First-principles data

CdO (cadmium oxide) [I4/mcm], (100) surface plane, 7.6-Å-thick slab
functional: N12-SX
calculated direct gap E$_g$,dir: 2.455 eV
experimental value: CdO (Fm-3m): smallest direct gap = 2.26 eV (polycrystal, optical, degenerate n-type, annealed at 900 C, Burstein-shifted, photocurrent spectroscopy)

ordered CdS$_{0.5}$Se$_{0.5}$ [I$\bar{4}$2d], (110) surface plane, 8.4-Å-thick slab
functional: HSE06
IP: 6.43 eV

KNa$_3$OBr$_2$ [Immm]
functional: PBEsol
Γ-point frequency of the computational cell's topmost phonon branch: 387.3 cm^-1

ordered Ba$_{0.5}$Ca$_{0.5}$As [P$\bar{6}$m2], (11$\bar{2}$0) surface plane, 9.4-Å-thick slab
functional: HISS+SOC
calculated band-gap energy: 0.45 eV

CoNi$_2$Zn [I4/mmm], (100) surface plane, 5.3-Å-thick slab
functional: HSE06
remark: doubtful: the cells may be in different spin or electronic states, so their differences needn't come from the stated change
WF: 4.29 eV

NbPo$_2$H [R3m], 2D sheet, 3-layer-thick film
functional: r2SCAN+D3(BJ)
IP: 4.45 eV

ordered InSe$_{0.5}$S$_{0.5}$ [P6$_3$mc]
functional: DD-RSH-CAM
calculated width of the largest electronic gap close to E$_F$: 1.668 eV
calculated HOMO-LUMO energy gap ΔE$_{HL}$: 1.668 eV

Cd5Zn3Se6Te2 [R3m], neutral Se vacancy (site 6 of 6), 48-atom cell
functional: rev-vdW-DF2
calculated HOMO-LUMO energy gap ΔE$_{HL}$: 0.000 eV

ScAgGe [P$\bar{6}$m2], aluminum substituting for germanium (AlGe), site fraction 1/12
functional: SevenNet-0 (machine-learned potential)
remark: doubtful: it relaxed to a cell whose proportions differ from the given one's by over 8%
substitution energy E$_{sub}$: 0.47 eV

CaMg4Sn3 [P4/mmm]
functional: r2SCAN
D(E) averaged from about 0.4 eV below to about 0.4 eV above E$_F$: 0.188 states/eV per atom

Pt$_3$Cu$_4$ [R3m], (11$\bar{2}$0) surface plane, 5.3-Å-thick slab
functional: PBEsol
D(E) averaged from about 0.2 eV below to about 0.2 eV above E$_F$: 0.815 states/eV per atom

Cd$_6$SSe$_2$Te$_3$ [Cm]
functional: r2SCAN
unit-cell edge length a: 16.49 Å
lattice parameter b: 4.461 Å
unit-cell edge length c: 10.60 Å